ZrHf [P-6m2, No. 187]; GGA-PBEsol; lattice parameter a 3.174 angstrom; lattice constant c 5.055 angstrom; ρ_calc 10.16 g/cm3; average nearest-neighbor distance 3.122 angstrom; closest atom–atom distance 3.122 angstrom
NbS2 [R-3m, No. 166], two-dimensional structure, layer count 2; GGA-PBEsol; D(E) averaged from about 0.2 eV below to about 0.2 eV above EF 0.579 states/eV per atom